With r2SCAN with HSE06 band edges, we obtain for AuSn on InGaP2(001) (remark: this method failed its lab check) an electron barrier of 0.71 eV and a hole barrier of 1.03 eV.